{"compound": "LaCoAs2 (lanthanum cobalt arsenide)", "space_group": "P4/nmm, #129", "system": "As_Co^×, supercell size: 32 atoms", "method": "r2SCAN", "density of states within about 0.4 eV of the Fermi level [states/eV per atom]": 0.502, "spin polarisation near the Fermi level [%]": -5.98, "net spin moment of the cell [μB]": 8.506, "largest spin moment on one atom [μB]": 1.381}
{"compound": "D022 VAl3", "space_group": "I4/mmm, #139", "system": "Hf_V, sublattice concentration 1/9", "method": "PBEsol", "density of states within about 0.4 eV of the Fermi level [states/eV per atom]": 0.316}